With rev-vdW-DF2, we obtain for PtNiSTe (R3m) a density of states within about 0.2 eV of the Fermi energy of 0.684 states/eV per atom and an average Fermi velocity of 4.586 10⁵ m/s.
Calculations on Cu1 Ga1 Li6 (P$\bar{6}$m2) with GGA-PBEsol yield a density of states within about 0.2 eV of the Fermi energy of 0.374 states/eV per atom.
Calculations on Cu1 Ga1 Se2 (P3m1) with PBE+U yield a density of states within about 0.2 eV of the Fermi energy of 0.108 states/eV per atom.
Calculations on siderite (FeCO$_{3}$) (R$\bar{3}$c) (+1.6% biaxial strain in the (0001) plane, other dimensions held) with DFT-LDA yield a density of states within about 0.2 eV of the Fermi energy of 1.060 states/eV per atom, a spin polarization near E$_{F}$ of -100 % and a largest atomic spin magnetic moment of 3.569 Bohr magnetons. Measurements on unstrained FeCO3 (calcite type, R-3c) find an ordered moment of 5 μB (for Fe, neutron diffraction).
With GGA-PBEsol, we obtain for RuCoB2 (P21/m) a density of states within about 0.2 eV of the Fermi energy of 0.863 states/eV per atom.
Calculations on TaPtS4 (P2/m) with DFT-LDA yield a density of states within about 0.2 eV of the Fermi energy of 0.575 states/eV per atom.
Calculations on Nb (Im-3m) (at 8 GPa) with r²SCAN yield a density of states within about 0.2 eV of the Fermi energy of 1.386 states/eV per atom and an average Fermi velocity of 6.110 10⁵ m/s.
Calculations on Ga2 Sn2 Sr1 (Imm2) with DFT-LDA yield a density of states within about 0.2 eV of the Fermi energy of 0.414 states/eV per atom.
Calculations on rutile RuO$_{2}$ with LAK yield a density of states within about 0.2 eV of the Fermi energy of 0.458 states/eV per atom.
Calculations on Ge1 Si3 Ta4 (Cmmm) with LAK yield a density of states within about 0.2 eV of the Fermi energy of 0.366 states/eV per atom.
Calculations on Ba2 Mo1 O6 Pb1 (P4/mmm) with GGA-PBEsol yield a density of states within about 0.2 eV of the Fermi energy of 0.413 states/eV per atom and a largest atomic spin magnetic moment of 0.000 Bohr magnetons.
With TPSS, we obtain for V2CP (P4/mmm) a density of states within about 0.2 eV of the Fermi energy of 0.785 states/eV per atom and an average Fermi velocity of 4.071 10⁵ m/s.